Al1 Mo4 S8 (001) (I4̄m2), 9.7 Å film by HSE06 -> magnetization M 0.08 μB/atom
Al2 N6 Nb1 W3 (R3) by PBEsol+SOC -> near-Fermi-level density of states (DOS, window half-width ≈ 0.4 eV) 0.403 states/eV per atom
L12 Fe₃Ga by PBEsol+DMFT -> largest paramagnetic-state d-shell local moment at long times 1.650 μB, largest instantaneous d-electron local moment 2.255 μB
Pt3Ni7 (Pmm2) by PET-OMat-S (machine-learned potential) -> compression modulus 210 GPa
Ga2 Se5 (I4/m) by SCAN -> calculated band gap E_g 1.95 eV
Ag1 O4 V1 Zn1 (100) (I4̄), 10.1 Å film by HISS -> calculated min. direct gap 4.785 eV
Ge1 La1 Pt2 (100) (Pnma), 11.4 Å film by r2SCAN+SOC -> near-Fermi-level density of states (DOS, window half-width ≈ 0.2 eV) 0.537 states/eV per atom
B2 NiAl (Pm-3m), Cr substituting for Ni, 12.5% Cr by PBEsol+DMFT -> largest paramagnetic-state d-shell local moment at long times 0.810 μB, largest instantaneous d-electron local moment 2.071 μB
Ge1 Si11 (R3), Sn at the Ge position (Sn_Ge), 1 in 4 by evGW@r2SCAN -> calculated widest gap in the density of states around E_F 0.963 eV, calculated HOMO-LUMO gap 0.963 eV
Co2 Ti3 (110) (P4/mmm), 6.2 Å film by r2SCAN+rVV10 (remark: doubtful) -> near-Fermi-level density of states (DOS, window half-width ≈ 0.2 eV) 0.684 states/eV per atom, spin polarization near E_F -2.83 %, largest atomic spin magnetic moment 1.351 μB
O4 Pb3 (Pbam), As at the Pb position (As_Pb) (site 1 of 2), 1 in 12 by r²SCAN (remark: doubtful) -> a-axis length 6.908 Å
ordered In₀.₇₅Ga₀.₂₅As (Amm2), Ge at the Ga position (Ge_Ga), 1 in 4 by HSE06 -> calculated HOMO-LUMO gap 0.000 eV